DFT results

Q: What does ωB97X-D3(BJ) give for gaseous Ta(NEt2)3 (name: tris(diethylamido)tantalum)?
A: The net Hirshfeld charge on the Ta atom is 0.30 e and the Hirshfeld charge on each diethylamido ligand is -0.10 e.

Task: estimate the ωB97X-D3(BJ) result for gaseous TaI3 (name: tantalum triiodide) (remark: a ground state's spin is unsure).
Answer: net Hirshfeld charge on the Ta atom 0.28 e, least positive iodine partial atomic charge (Hirshfeld) -0.11 e, most positive stockholder (Hirshfeld) charge of any I atom -0.06 e, net Hirshfeld spin population at the Ta site 1.80, minimum I atomic spin population (Hirshfeld) 0.01 and highest Hirshfeld atomic spin density on any I atom 0.09

Task: estimate the ωB97X-D3(BJ) result for gaseous Ta(SiMe3)F4⁻ (doublet, anion of: tetrafluoro(trimethylsilyl)tantalum).
Answer: net Hirshfeld charge on the Ta atom 0.50 e, Hirshfeld charge on the trimethylsilyl ligand -0.26 e, least positive fluorine partial atomic charge (Hirshfeld) -0.32 e, most positive stockholder (Hirshfeld) charge of any F atom -0.31 e, net Hirshfeld spin population at the Ta site 0.76 and Hirshfeld spin population on the trimethylsilyl ligand 0.10

Task: estimate the ωB97X-D3(BJ) result for gaseous TaHF4⁻ (doublet, anion of: tetrafluorohydridotantalum).
Answer: net Hirshfeld charge on the Ta atom 0.48 e, net Hirshfeld charge on the H atom -0.17 e, charge on each fluorine atom by Hirshfeld partitioning -0.33 e, net Hirshfeld spin population at the Ta site 0.83, net Hirshfeld spin population at the H site 0.04 and Hirshfeld spin population per F atom 0.04

Task: estimate the ωB97X-D3(BJ) result for gaseous Ta(NH2)4⁺ (singlet, cation of: tetraamidotantalum).
Answer: net Hirshfeld charge on the Ta atom 0.94 e and sum of Hirshfeld atomic charges within each amido ligand 0.02 e

Q: What does ωB97X-D3(BJ) give for gaseous Ta(NH2)2⁻ (triplet, anion of: diamidotantalum)?
A: The net Hirshfeld charge on the Ta atom is -0.38 e, the sum of Hirshfeld atomic charges within each amido ligand is -0.31 e, the net Hirshfeld spin population at the Ta site is 2.00 and the Hirshfeld spin population ρ<sub>s</sub> of each NH₂ ligand is 0.00.

Q: What does ωB97X-D3(BJ) give for gaseous TaHF⁺ (triplet, cation of: fluorohydridotantalum)?
A: The net Hirshfeld charge on the Ta atom is 1.14 e, the net Hirshfeld charge on the H atom is -0.05 e, the net Hirshfeld charge on the F atom is -0.09 e, the net Hirshfeld spin population at the Ta site is 1.98, the net Hirshfeld spin population at the H site is 0.01 and the net Hirshfeld spin population at the F site is 0.01.

Q: What does ωB97X-D3(BJ) give for gaseous Ta(tBu)Cl4⁺ (doublet, cation of: (tert-butyl)tetrachlorotantalum)?
A: The net Hirshfeld charge on the Ta atom is 0.69 e, the t-butyl Hirshfeld charge is 0.26 e, the charge on each chlorine atom by Hirshfeld partitioning is 0.01 e, the net Hirshfeld spin population at the Ta site is 0.17, the Hirshfeld spin population on the tert-butyl ligand is 0.74 and the Hirshfeld spin population per Cl atom is 0.02.

Q: What does ωB97X-D3(BJ) give for gaseous TaCl2(NMe2) (name: dichloro(dimethylamido)tantalum) (remark: a ground state's spin is unsure)?
A: The net Hirshfeld charge on the Ta atom is 0.35 e, the charge on each chlorine atom by Hirshfeld partitioning is -0.17 e and the Hirshfeld charge on the NMe2 ligand is -0.01 e.

Q: What does ωB97X-D3(BJ) give for gaseous TaCl4(OEt)⁻ (doublet, anion of: tetrachloro(ethoxo)tantalum)?
A: The net Hirshfeld charge on the Ta atom is 0.48 e, the least positive chlorine partial atomic charge (Hirshfeld) is -0.36 e, the most positive stockholder (Hirshfeld) charge of any Cl atom is -0.29 e, the Hirshfeld group charge q(OEt) is -0.20 e, the net Hirshfeld spin population at the Ta site is 0.78 and the minimum Cl atomic spin population (Hirshfeld) is 0.05.

Q: What does ωB97X-D3(BJ) give for gaseous Ta(NEt)I3 (name: (ethylimido)triiodotantalum)?
A: The net Hirshfeld charge on the Ta atom is 0.44 e, the Hirshfeld charge on the ethylimido ligand is -0.16 e and the charge on each iodine atom by Hirshfeld partitioning is -0.10 e.

Q: What does ωB97X-D3(BJ) give for gaseous Ta(NH2)5 (name: pentaamidotantalum)?
A: The net Hirshfeld charge on the Ta atom is 0.74 e, the least positive Hirshfeld partial charge on an amido (NH2) ligand is -0.16 e and the highest Hirshfeld charge on an NH2 ligand is -0.13 e.

Task: estimate the ωB97X-D3(BJ) result for gaseous TaOCl2⁻ (singlet, anion of: dichlorooxotantalum).
Answer: net Hirshfeld charge on the Ta atom 0.10 e, net Hirshfeld charge on the O atom -0.47 e and charge on each chlorine atom by Hirshfeld partitioning -0.31 e

Task: estimate the ωB97X-D3(BJ) result for gaseous TaBr⁻ (quartet, anion of: tantalum monobromide).
Answer: net Hirshfeld charge on the Ta atom -0.55 e, net Hirshfeld charge on the Br atom -0.45 e, net Hirshfeld spin population at the Ta site 2.90 and net Hirshfeld spin population at the Br site 0.10

Q: What does ωB97X-D3(BJ) give for gaseous TaO(OMe)⁻ (doublet, anion of: methoxooxotantalum)?
A: The net Hirshfeld charge on the Ta atom is -0.15 e, the Hirshfeld charge q of the O atom bonded only to the central Ta is -0.53 e, the total Hirshfeld charge of the OCH₃ ligand is -0.32 e, the net Hirshfeld spin population at the Ta site is 0.99, the Hirshfeld spin on the terminal O bound directly to the central Ta is -0.01 and the Hirshfeld spin population on the methoxy ligand is 0.02.

Q: What does ωB97X-D3(BJ) give for gaseous TaCl2(NMe2)⁺ (doublet, cation of: dichloro(dimethylamido)tantalum)?
A: The net Hirshfeld charge on the Ta atom is 0.80 e, the charge on each chlorine atom by Hirshfeld partitioning is -0.01 e, the Hirshfeld charge on the NMe2 ligand is 0.23 e, the net Hirshfeld spin population at the Ta site is 1.00, the Hirshfeld spin population per Cl atom is 0.01 and the Hirshfeld spin density on the NMe2 ligand is -0.02.